Computed values

Within TASK, an O vacancy with added H near the interface of orthorhombic Hf0.5Zr0.5O2(100) on amorphous SiO2 (0.7 Å beyond interface 1, inside orthorhombic Hf0.5Zr0.5O2) (remark: one site in one model; the same calculation in HSE06 missed its lab check) is found to have a defect charge transition energy (+1/0) above the valence band edge of orthorhombic Hf0.5Zr0.5O2 of 4.96 eV.